## NbTa2W3 (Cmmm)
r2SCAN+D3(BJ)-ATM results
computed band gap: 0.00 eV

## LaAgSb (I41md)
DFT-PBEsol results
computed band gap: 0.00 eV

## Mg4NaSb3 (R-3m)
DD-RSH-CAM results
computed band gap: 1.23 eV

## KRbAg2O4 (Amm2), at 7.5 GPa
r2SCAN0 results
computed band gap: 3.29 eV